First-principles data

Calculations on K$_6$GeBr$_8$ (space group R-3, No. 148) with r2SCAN+rVV10 yield a CBM effective mass of 2.60 m₀. With r2SCAN+rVV10, we obtain for C$_{16}$H$_{18}$Cl$_2$N$_2$Pd (space group P-1, No. 2) a CBM effective mass of 12.00 m₀. Calculations on ZrIn$_2$BaCl$_8$ (space group P2/m, No. 10) with r2SCAN+rVV10 yield a CBM effective mass of 3.60 m₀. With r2SCAN+U, we obtain for U$_2$SrBa$_3$O$_9$ (space group C2, No. 5) a CBM effective mass of 6.90 m₀.